{"compound": "hexagonal Ca₃N", "space_group": "P6₃/mcm, no. 193", "method": "r²SCAN+rVV10", "cell volume per atom [Å^3/atom]": 29.1}
{"compound": "KAgZrTe3", "space_group": "P21/m", "method": "r²SCAN+rVV10", "B_0 [GPa]": 29}
{"compound": "tetragonal BiGa₂S₄", "space_group": "P4/nnc, no. 126", "method": "AMSET without the carriers' screening of phonons (r²SCAN's bands fitted to HSE06's, with spin-orbit coupling)", "AMSET-calculated electron mobility μ_e at 600 K [cm²/(V s)]": 1, "peak n-type thermoelectric power factor S²σ at 600 K from AMSET [μW/(cm K²)]": 1.1, "thermoelectric power from AMSET for 10¹⁹ electrons/cm³ at 600 K [μV/K]": -480, "peak n-type ZT at 600 K with an assumed lattice thermal conductivity": 0.06, "second-best-axis μ_n at 600 K computed with AMSET [cm²/(V s)]": 1, "inverse electron lifetime due to polar phonons in the impurity-free crystal at 600 K [per ps]": 416.8}
{"compound": "monoclinic Ag₂CeK₂S₄", "space_group": "C2/m, no. 12", "method": "AMSET (on HSE06's bands)", "μ_e in the photodiode [cm²/(V s)]": 0.9, "μ_p in the photodiode [cm²/(V s)]": 7.4}
{"compound": "PbGe3", "space_group": "P-4m2", "system": "(111) surface", "method": "DFT-r2SCAN", "surface energy [J m⁻²]": 0.66}
{"compound": "ZnAl2Te4", "space_group": "I-4", "method": "G0W0 with spin-orbit coupling", "theoretical bandgap [eV]": 2.74}
{"compound": "monoclinic P₆S₁₈Zn₄", "space_group": "C2/m, no. 12", "system": "temperature: 900, bands: hse06, doping: 19", "method": "Boltzmann transport at a constant relaxation time (r²SCAN's bands fitted to HSE06's, with spin-orbit coupling)", "thermoelectric power from the band structure alone for 10¹⁹ holes/cm³ at 900 K [μV/K]": 502, "hole conductivity effective mass at 900 K and a carrier concentration of 10¹⁹ cm⁻³ [m0]": 2.66, "Fermi surface complexity factor at a hole concentration of 10¹⁹ cm⁻³ and 900 K": 0.5, "maximum p-type power factor at 900 K (τ = 10 fs) [μW/(cm K²)]": 12.9, "p-type PF_max (best axis, 900 K, τ = 10 fs) [μW/(cm K²)]": 30.8, "p-type PF_best/PF_worst at 900 K and the optimal doping for the best axis": 9.0}
{"compound": "orthorhombic Fe₅Ni₃", "space_group": "Cmmm, no. 65", "method": "DFT-r2SCAN", "redness minus yellowness (a* − b*)": -0.9}
{"compound": "Heusler Fe₂SiV", "system": "gap: HSE06, wavelength: 193, period: 100, width: 30, height: 150", "method": "r²SCAN, with independent particles", "optical constant n of the film at a wavelength of 193 nm": 1.80, "film extinction coefficient at 193 nm": 2.04}
{"compound": "monoclinic O₅Y₂Zr", "space_group": "C2/c, no. 15", "method": "r²SCAN+rVV10", "shear modulus [GPa]": 60, "elastic modulus [GPa]": 159}
{"compound": "orthorhombic Mg₂Ni₂Sn", "space_group": "Immm, no. 71", "method": "G0W0@r²SCAN", "G0W0 quasiparticle lifetime of electrons 2 eV above the Fermi level [fs]": 7.7, "electron inelastic mean free path λ at 2 eV in the G0W0 approximation [nm]": 7.4, "electron inelastic mean free path λ at 5 eV in the G0W0 approximation [nm]": 2.23, "hot-hole lifetime at 2 eV (G0W0) [fs]": 3.6, "hole IMFP at 2 eV (G0W0) [nm]": 0.5}
{"compound": "Ho2Rh6B", "space_group": "Fm-3m", "method": "DFT-r2SCAN", "electron–phonon coupling constant times mean square phonon energy [meV²]": 130, "ω_log (r2SCAN, with any SOC correction) [meV]": 17.7}